Compound  Space group  Functional  Result
RbNaBeCl4  P21/m  HSE06 hybrid DFT  theoretical minimum direct band gap 6.77 eV; theoretical band gap in the presence of spin-orbit coupling 6.76 eV
CuPd2F11 (copper palladium fluoride)  Ibam  r²SCAN+rVV10  theoretical E_g 0.00 eV